DFT results

Compound	Symmetry	System	measured	Theory	Remark	Result
Sn5Te6	R-3m	-	-	r²SCAN	-	lowest antisite pair formation energy 1.20 eV
TaGe2(102) surface	Pnma	-	-	r²SCAN	-	surface energy per unit area 1.29 J/m^2
Ga4Nb5(11-21) surface	P63/mcm	-	-	LDA	-	surface energy per unit area 2.47 J/m^2
zinc-blende BP	F-43m	-	density 2.9 g/cm³ (cubic, 298 K), cohesive energy 984 kJ/mol (heats of formation)	r²SCAN	-	mass density 2.97 g/cm^3; energy relative to competing phases -294 meV atom⁻¹; cohesive energy of the solid 5.27 eV atom⁻¹
CaK4Br6(11-20) surface	R-3c	-	-	r²SCAN+rVV10	-	ionization potential 6.25 eV
BaSrCaWO6	Cm	-	-	HSE06	-	calculated E_gap 4.56 eV
AgBi5Nb4O18	Cm	(010) surface	-	band alignment in G0W0 (on r²SCAN's bands)	from the mean of two faces 1.7 eV apart	IP (G0W0) 6.60 eV; EA (G0W0, most stable surface) 3.00 eV
inverse perovskite PbCa3O(110) surface	-	-	-	r²SCAN	-	surface energy per unit area 0.91 J/m^2
YSi2	I4/mmm	-	-	r²SCAN	the magnetic order is undecided	net magnetic moment μ 0.17 Bohr magnetons per atom
AgCu2Ca2	Cmmm	-	-	r²SCAN	-	volume 21.5 Å³ per atom
RhHoO3 perovskite(100) surface	-	-	-	r²SCAN	-	surface energy per unit area 1.89 J/m^2
Ta2Mg4O9	P3c1	-	-	HSE06	-	calculated E_gap 5.87 eV
SbB3O6(20-1) surface	C2	-	-	r²SCAN	may be polar	surface energy per unit area 0.85 J/m^2
Sr3Zn2Sb4	C2/m	-	-	r²SCAN	-	calculated E_gap 0.00 eV
LiRu2O6	P42/mnm	-	-	r²SCAN	-	formation energy from the elements -1.21 eV atom⁻¹
Mo26V13C26Cl	R-3	ISPIN = 1	-	r²SCAN	-	formation energy from the elements -0.18 eV atom⁻¹
Sr3Ni2In3	Cmcm	(010) surface, slab: large	-	BEEF-vdW, on RPBE's structures	-	BEEF-vdW hydrogen adsorption energy E_ads -0.36 eV
Zr4HfC4	I4/m	-	-	r²SCAN	-	net magnetic moment μ 0.00 Bohr magnetons per atom
MoBa2O5	Pnma	-	-	G₀W₀@r²SCAN	-	calculated G₀W₀ quasiparticle band gap 3.85 eV
HgCu2GeTeS3	Cm	-	-	HSE06	-	calculated direct band gap 0.85 eV
Al16Rh7Sc6(110) surface	Fm-3m	-	-	r²SCAN+rVV10	-	surface energy per unit area 1.87 J/m^2
Nb3Ge	P42/n	-	-	r²SCAN	-	net magnetic moment μ 0.00 Bohr magnetons per atom
Ga4CaO7	C2/c	-	-	r²SCAN+rVV10	-	net magnetic moment μ 0.00 Bohr magnetons per atom
V2TaC	P4/nmm	-	-	r²SCAN	-	mass density 9.72 g/cm^3; energy relative to competing phases 73 meV atom⁻¹; cohesive energy of the solid 6.65 eV atom⁻¹; N(EF) 0.56 per eV per atom